- monoclinic hafnia (P2₁/c, monoclinic), lanthanum on the hafnium site complexed with fluorine on the oxygen site, charge +1, spin 1/2, on the O site with 3 Hf at a mean 2.08 Å, about C1 symmetry, nucleus: Hf with 7 O at 2.03 to 2.23 Å, 3.11 Å from the atom with the most spin: PBEsol on HSE06 geometries net spin on the atom (in its Voronoi cell) -0.003 electrons
- 4H-silicon carbide, scandium on the silicon site complexed with aluminum on the silicon site, 4H polytype, charge -1, spin 1/2, on the hexagonal site of Si and the quasi-cubic site of Si, about Cs symmetry, nucleus: Si with 4 C at 1.83 to 1.88 Å, 1.83 Å from the atom with the most spin, mean of 2 alike: r²SCAN on HSE06 geometries net spin on the atom (in its Voronoi cell) 0.000 electrons
- silicon, substitutional selenium complexed with substitutional arsenic, charge 0, spin 1/2, about C3v symmetry, nucleus: Se with 3 Si at 2.41 Å, part of the defect, 2.41 Å from the atom with the most spin: PBEsol on HSE06 geometries (remark: probably depends on the cell's size) net spin on the atom (in its Voronoi cell) 0.027 electrons